Q: What does HSE06 hybrid DFT give for Cs3Li3As2 (No. 166)?
A: The computed smallest direct gap is 2.070 eV.

Task: estimate the HSE06 hybrid DFT result for ZrScFePd (No. 139).
Answer: net moment 0.44 μB per atom

Q: What does PET-OMat-S (machine-learned potential) give for V2W3CN4 (P3m1)?
A: The shear modulus (Hill average) is 209.5 GPa, the Young's modulus (Hill average) is 523.5 GPa, the elastic constant C11 is 636.6 GPa, the elastic constant C12 is 185.6 GPa, the elastic constant C13 is 181.5 GPa and the elastic constant C33 is 774.8 GPa.

Task: estimate the PET-MAD-S 1.6 (machine-learned potential) result for cubic MgZrF6.
Answer: volume 15.9 Å³ per atom

Task: estimate the MACE-MPA-0 (machine-learned potential) result for Ge4S7O (P1).
Answer: energy of formation -0.42 eV per atom

Task: estimate the DFT (PBEsol) result for Ge3HfO8 (No. 12).
Answer: computed band gap 1.97 eV

Task: estimate the PBEsol+SOC result for Ca4SnGeP4 (No. 8) (remark: doubtful: it includes the strain energy of another functional's geometry).
Answer: energy of formation -0.82 eV per atom

Q: What does rSCAN give for L12 TiRh3 (-3% strain applied along the [001] axis)?
A: The computed band gap is 0.00 eV.
Measurements on unstrained TiRh3 (Pm-3m) find a band gap of 0 eV (a metal, no gap).

Task: estimate the evGW0@r2SCAN result for Zn2Si2PAs3 (No. 5).
Answer: computed band gap 1.78 eV

Task: estimate the PET-OMat-S+D3(BJ) (machine-learned potential) result for tellurobismuthite (Bi2Te3) (-1.2% strain applied along the [1-100] axis) (remark: without LO-TO splitting).
Answer: top optical phonon 146 cm⁻¹
When unstrained Bi2Te3 (R-3m) is measured, the highest zone-centre phonon is 134 cm⁻¹ (single crystal, 298 K, A1g Raman mode, bulk, Raman spectroscopy).

Q: What does DFT (PBEsol) give for In3Ga3Sb5As (No. 156)?
A: The energy of formation is -0.10 eV per atom.

Q: What does r2SCAN meta-GGA give for Ta2WB2 (P4/mbm)?
A: The density of states within about 0.2 eV of the Fermi level is 0.207 states/eV per atom.